Simulation summary

r2SCAN+rVV10 gives a neutral Al atom on Si's site in Cl-terminated Si(001)-(2×1) (2.36 nm² surface cell) a mean bond length ⟨d(Al–host)⟩ for Al at a site in the 6th atomic layer of 2.42 Å, a mean length of the Al atom's bonds to the host (in the ninth atomic layer) of 2.42 Å and a mean length of the Al atom's bonds to the host (in the top atomic layer, without that site's Cl) of 2.42 Å. r2SCAN+rVV10 gives a neutral Al atom on Ga's site in clean GaN(10-10) with its in-plane lattice constants changed by −3.0% (1.24 nm² surface cell) a mean Al–host bond length with Al in the top atomic layer of 1.80 Å, a d<sub>mean</sub> of the Al–host bonds, Al in the 2nd atomic layer of 1.86 Å, a mean Al–host bond distance with Al in the 3rd atomic layer of 1.88 Å, a mean length of the Al atom's bonds to the host (in the fourth atomic layer) of 1.87 Å and a mean bond length ⟨d(Al–host)⟩ for Al at a site in the 6th atomic layer of 1.87 Å. r2SCAN+rVV10 gives the reaction Al (adatom) + Sb (top layer) → Al (top layer) + Sb (adatom) (incorporation of an adatom) on clean Si(001)-2×1, with its top layer of Sb (2.36 nm² cell) a mean length of the Al atom's bonds to the host (as an adatom) of 2.98 Å and a mean length of the Al atom's bonds to the host (in the top layer) of 2.46 Å. r2SCAN+rVV10 gives a neutral Al atom on Si's site in 4H-SiC (0001) surface with all dangling bonds capped by H (0.98 nm² surface cell) a mean Al–host bond length with Al in the top atomic layer of 2.01 Å, a mean Al–host bond distance with Al in the 3rd atomic layer of 1.99 Å, a mean length of the Al atom's bonds to the host (in the fifth atomic layer) of 1.98 Å and a mean length of the Al atom's bonds to the host (in the top atomic layer, without that site's H) of 2.40 Å.